{"formula": "monoclinic Pd2AgSn6", "sg": "C2/m", "xc": "SevenNet-l3i5 (machine-learned potential)", "bulk modulus [GPa]": 48}
{"formula": "hexagonal K2AgCuTe2", "sg": "P-6m2", "xc": "PBEsol", "formation energy [eV per atom]": -0.56}
{"formula": "monoclinic Nb2Ru7", "sg": "C2/m", "xc": "PBEsol", "remark": "doubtful: it relaxed to a cell whose proportions differ from the given one's by over 8%", "density of states within about 0.2 eV of the Fermi level [states/eV per atom]": 1.221}
{"formula": "hexagonal PbTiTeO6", "sg": "P-6c2", "xc": "r²SCAN", "elastic Debye temperature [K]": 347.7}
{"formula": "rhombohedral Al6BAs7", "sg": "R3m", "case": "(0001) in-plane biaxial strain of +2.25%", "xc": "PBEsol", "energy relative to the unstrained cell [meV/atom]": 10.38, "mean in-plane stress, positive in tension [GPa]": 3.315}
{"formula": "rhombohedral disodium chromate", "sg": "R-3", "case": "(0001) in-plane biaxial strain of -1%", "xc": "r²SCAN", "calculated smallest direct gap [eV]": 3.248}
{"formula": "tetragonal Ni5Mn3", "sg": "I4/mmm", "xc": "MS-B86bl", "remark": "doubtful: it includes the strain energy of another functional's geometry", "formation energy [eV per atom]": -0.12}
{"formula": "tetragonal Ga2B3N3P2", "sg": "I-4m2", "xc": "PBEsol", "volume [Å³ per atom]": 10.0}
{"formula": "monoclinic Ag3Rh3Co6Al4", "sg": "Cm", "xc": "HSE06", "net magnetic moment [μB per atom]": 0.72}
{"formula": "hexagonal TiCo3B2", "sg": "P6/mmm", "xc": "PBEsol", "net magnetic moment [μB per atom]": 0.03}
{"formula": "hexagonal WMoS4", "sg": "P-6m2", "case": "P-6m2 atomic arrangement with 50% mixed pairs", "xc": "BEEF-vdW", "remark": "doubtful: it includes the strain energy of another functional's geometry", "formation energy [eV per atom]": -0.85}
{"formula": "rhombohedral CaLi4P2", "sg": "R-3m", "xc": "PBEsol+D3(BJ)", "remark": "doubtful: it includes the strain energy of another functional's geometry", "formation energy [eV per atom]": -0.89}